First-principles data

ordered Hf0.25Ti0.75Si (Pm), ε_biax = -1.5% in the (001) plane
functional: PBE
density of states within about 0.2 eV of the Fermi level: 0.304 states/eV per atom
energy relative to the unstrained cell: 6.189 meV/atom
mean in-plane stress, positive in tension: -4.299 GPa

SbSe2 (C2/c)
functional: PBEsol
density: 5.608 g/cm³
mean distance to the nearest neighbour: 2.698 Å
lattice constant a: 15.82 Å
lattice constant b: 5.532 Å
lattice constant c: 7.568 Å
β of the conventional cell: 90.30 °

Li6LaYBi4 (P2/m)
functional: PBE
lattice constant a: 7.448 Å
lattice constant b: 4.706 Å
lattice constant c: 8.122 Å
density: 6.449 g/cm³
mean distance to the nearest neighbour: 2.900 Å
β of the conventional cell: 90.17 °

Ta2Nb2CN3 (P3m1), +1.5% equibiaxial strain in (0001), other strain components zero
functional: PBE
calculated band gap: 0.0 eV

In3Hg5O4 (Cm)
functional: PBE
density of states within about 0.4 eV of the Fermi level: 0.260 states/eV per atom

Bi2GaInS6 (P-6m2), -1.5% strain applied along the [0001] axis
functional: PBEsol
lattice constant a: 4.275 Å
lattice constant c: 15.32 Å
density: 5.443 g/cm³
mean distance to the nearest neighbour: 2.530 Å
shortest distance from In to its first shell of neighbours: 2.468 Å
longest distance from In to its first shell of neighbours: 2.597 Å

GaBNP (P-6m2)
functional: PBE+D3(BJ)
formation energy: -0.1 eV/atom

SnS2 (Fd-3m), +2.25% biaxial strain in the (001) plane, other dimensions held
functional: PBE
energy relative to the unstrained cell: 6.122 meV/atom
mean in-plane stress, positive in tension: 1.771 GPa

LaNbO4 (Cmmm)
functional: PBEsol
remark: doubtful: it includes the strain energy of another functional's geometry
formation energy: -2.9 eV/atom

HgGeO3 (R32)
functional: SevenNet-l3i5 (machine-learned potential)
shear modulus (Hill average): 24.47 GPa
Young's modulus (Hill average): 69.39 GPa
elastic constant C11: 208.9 GPa
elastic constant C12: 172.1 GPa
elastic constant C13: 80.73 GPa
elastic constant C33: 201.5 GPa

Na3NbO8 (I-42m)
functional: PET-OMAD-S (machine-learned potential)
volume: 12 Å³/atom

La2TiGaO6 (P4/mmm), pressure: 15 GPa
functional: HSE06
largest spin moment on one atom: 0.430 μB

As2Te3, nanosheet
functional: PBEsol
mean distance to the nearest neighbour: 2.598 Å
height between the outermost atoms: 3.204 Å
lattice constant a: 4.271 Å
lattice constant b: 12.92 Å
mean distance from the Te site to its 2 nearest neighbours: 2.660 Å

ordered Al0.75Ga0.25N (Pm)
functional: PET-MAD-S 1.6 (machine-learned potential)
volume: 11 Å³/atom

GaSe, nanosheet, uniaxially strained in-plane by -1.5%, normal to a shortest lattice vector
functional: HSE06@PBE
calculated smallest direct gap: 2.806 eV

CaMgSi (Pnma), +2.4% uniaxial strain along [001], other dimensions held
functional: PET-OMat-S+D3(BJ) (machine-learned potential)
lowest optical phonon at the zone centre (negative if imaginary): 119.0 cm⁻¹

ordered Hf0.5Zr0.5O2 (P-4m2), +3.38% shear deformation between [110] and [001]
functional: PBE
electron effective mass: 0.92 m_e

NaAgSn (P63/mmc), on the lattice of NaCuSn
functional: PBE
density of states within about 0.2 eV of the Fermi level: 0.354 states/eV per atom

PbSi5 (P3m1)
functional: PET-OMat-S (machine-learned potential)
formation energy: 0.2 eV/atom

LuPdGa2 (Cmmm), on the lattice of LaPdGa2
functional: r2SCAN
density of states within about 0.2 eV of the Fermi level: 0.439 states/eV per atom

ordered MoS1.5Te0.5 (P3m1), +3% strain applied along the [0001] axis
functional: PBE+D3(BJ)
volume: 19 Å³/atom

GeSiN2O (Cm), -1.5% uniaxial strain along [100]
functional: LDA
remark: doubtful
hole mass (harmonic mean over directions): 3.040 m_e

ZrSiC2 (P-6m2)
functional: rev-vdW-DF2
density: 4.447 g/cm³
mean distance to the nearest neighbour: 2.027 Å
lattice constant a: 3.511 Å
lattice constant c: 5.013 Å
mean distance from the Zr site to its 3 nearest neighbours: 2.027 Å

HfTa3O8 (Pmmm)
functional: r2SCAN
density of states within about 0.4 eV of the Fermi level: 0.355 states/eV per atom